DFT results

compound	case	functional	zero-point correction to the activation barrier (from the adsorbed state) [eV]	zero-point correction to the transition-state energy (relative to the separated reactants) [eV]	zero-point correction to the co-adsorption energy of both molecules before reaction [eV]	zero-point correction to the reaction energy (from the separated reactants to the separated products) [eV]
Si(111) with one H on each top Si atom	etch step (*Si)3SiH + HF(g) + NH3(g) → (*Si)3SiF + H2(g) + NH3(g) (HF replacing H, with NH3 as the proton's relay), 1.15 nm² cell	r²SCAN+rVV10	0.06	0.21	0.15	-0.12